| Crystal | Case | Method | Remark | Result |
|---|---|---|---|---|
| amorphous SiO2 with 4.1 OH per nm² | reaction C5H13O3Si* + H* → C5H14O3Si at a full inhibitor layer of trimethoxy(propyl)silane (bound by Si(nPr)(OMe)3 + H* → SiC5H13O2* + CH4O; 2.8 per nm²), 1.45 nm² cell | transition-state theory on ωB97M-V//r²SCAN+rVV10 | r2SCAN+rVV10 missed its lab check on layers' densities and losses; a higher saddle may lie on the way; one patch of a glass that a learned potential made; the loss may only thin the layer; the slab has a lower form; with estimated vibrations | log10 of the net rate per site in s⁻¹, ignoring competing reactions (150 °C) -31.2; log10 of the net rate per site in s⁻¹, ignoring competing reactions (250 °C) -22.9; log10 of the net rate per site in s⁻¹, ignoring competing reactions (350 °C) -17.2; log10 of the net rate per site in s⁻¹, ignoring competing reactions (450 °C) -13.1 |
| amorphous HfO2 surface bearing 6.7 OH groups per nm² | reaction O-H* + Hf(NEtMe)4 → O-Hf(NEtMe)3* + HNEtMe (Hf(NEtMe)4 = tetrakis(ethylmethylamido)hafnium) at a full inhibitor layer of acetic acid (bound by AcOH + OH* → C2H3O2* + H2O; 6.7 per nm²), less one molecule per cell,, 10 Pa gas pressure, 1.19 nm² cell | transition-state theory on rev-vdW-DF2//r²SCAN+rVV10 | not checked against measurements; a surface atom is drawn up, over an unknown barrier; crowded by its periodic images; from a constrained structure, not a true saddle; one patch of a glass that a learned potential made; the separated products may be too high; the true top may be higher; with estimated vibrations | log10 of the net rate per site in s⁻¹, ignoring competing reactions (150 °C) -10.7; log10 of the net rate per site in s⁻¹, ignoring competing reactions (250 °C) -10.1; log10 of the net rate per site in s⁻¹, ignoring competing reactions (350 °C) -9.6 |
| amorphous Si3N4 with 4.3 NH2 and 4.3 NH per nm² | reaction N-H* + Hf(NMe2)4 → N-Hf(NMe2)3* + HNMe2 (Hf(NMe2)4 = tetrakis(dimethylamido)hafnium) at a full inhibitor layer of acetic acid (bound by AcOH + NH2* → C2H3O2* + NH3; 4.3 per nm²), less one molecule per cell,, 1.16 nm² cell, gas at 10 Pa | transition-state theory on r²SCAN+rVV10 | not checked against measurements; its edge-sharing tetrahedra may be unusually reactive; one patch of a glass that a learned potential made; the slab has a lower form; with estimated vibrations | log10 of the net rate per site in s⁻¹, ignoring competing reactions (150 °C) -5.6; log10 of the net rate per site in s⁻¹, ignoring competing reactions (250 °C) -5.5; log10 of the net rate per site in s⁻¹, ignoring competing reactions (350 °C) -5.4 |
| amorphous Al2O3 with 7.2 OH per nm² | reaction Mo(CO)6 → Mo(CO)5* + CO at a full inhibitor layer of methanesulfonic acid (bound by MeSO3H + OH* → CH3SO3* + H2O; 3.6 per nm²), 1.11 nm² cell, gas at 10 Pa | transition-state theory on optB88-vdW//r²SCAN+rVV10 | not checked against measurements; an unconfirmed saddle; one patch of a glass that a learned potential made; the slab has a lower form; with estimated vibrations | log10 of the net rate per site in s⁻¹, ignoring competing reactions (150 °C) -25.0; log10 of the net rate per site in s⁻¹, ignoring competing reactions (250 °C) -20.1; log10 of the net rate per site in s⁻¹, ignoring competing reactions (350 °C) -16.7 |
| clean Ru(0001) | reaction [C6H15O3Si]* + RuCp2 → C5H5* + [C6H15O3Si]Ru(C5H5)* (RuCp2 = bis(cyclopentadienyl)ruthenium) at a full inhibitor layer of trimethoxy(propyl)silane (bound by Si(nPr)(OMe)3 → SiC6H15O3* + ½ H2; 1.9 per nm²), 10 Pa gas pressure, 1.57 nm² cell | transition-state theory on optB88-vdW//r²SCAN+rVV10 | not checked against measurements; a structure isn't fully relaxed; from a constrained structure, not a true saddle; the final products' energy is unknown; with estimated vibrations | log10 of the net rate per site in s⁻¹, ignoring competing reactions (150 °C) -43.4; log10 of the net rate per site in s⁻¹, ignoring competing reactions (250 °C) -35.2; log10 of the net rate per site in s⁻¹, ignoring competing reactions (350 °C) -29.6 |
| TiN(111), with a full layer of O in the places of the next N, and H on one O in three | reaction O-H* + HfI4 → O-HfI3* + HI, 0.93 nm² cell, gas at 10 Pa | transition-state theory on rev-vdW-DF2//r²SCAN+rVV10 | this method missed its lab check on sticking probabilities | log10 of the net rate per site in s⁻¹, ignoring competing reactions (150 °C) 4.0; log10 of the net rate per site in s⁻¹, ignoring competing reactions (250 °C) 3.6; log10 of the net rate per site in s⁻¹, ignoring competing reactions (350 °C) 2.9; log10 of the net rate per site in s⁻¹, ignoring competing reactions (450 °C) 2.3 |
| clean Cu(111) | reaction Hf(NMe2)4 → C8H23HfN4* + H* (by C-H scission; Hf(NMe2)4 = tetrakis(dimethylamido)hafnium) at a full inhibitor layer of butylphosphonic acid (bound by BuPO3H2 → PC4H10O3* + ½ H2; 5.4 per nm²), less one molecule per cell,, 10 Pa gas pressure, 1.48 nm² cell | transition-state theory on optB88-vdW//r²SCAN+rVV10 | not checked against measurements; a surface atom is drawn up, over an unknown barrier; from a constrained structure, not a true saddle; the final products' energy is unknown; the inhibitors move aside, over an unknown barrier; the reference layer relaxed to a lower form; with estimated vibrations | log10 of the net rate per site in s⁻¹, ignoring competing reactions (150 °C) -31.1; log10 of the net rate per site in s⁻¹, ignoring competing reactions (250 °C) -26.2; log10 of the net rate per site in s⁻¹, ignoring competing reactions (350 °C) -22.8 |
| clean W(110) | reaction C4H11OSi* → CH3* + C3H8OSi* at a full inhibitor layer of methoxytrimethylsilane (bound by SiMe3(OMe) → SiC4H11O* + ½ H2; 2.7 per nm²), A = 1.48 nm² per cell | transition-state theory on rev-vdW-DF2//r²SCAN+rVV10 | r2SCAN+rVV10 missed its lab check on layers' densities and losses; a product that is written as adsorbed lies loose; other bonds change too; some of the layer's molecules broke further as it was packed; the product can fall back, so it assumes a further step that takes 1 s; the products may lie far above their lowest places | log10 of the net rate per site in s⁻¹, ignoring competing reactions (150 °C) -5.0; log10 of the net rate per site in s⁻¹, ignoring competing reactions (250 °C) -4.0; log10 of the net rate per site in s⁻¹, ignoring competing reactions (350 °C) -3.4; log10 of the net rate per site in s⁻¹, ignoring competing reactions (450 °C) -2.9 |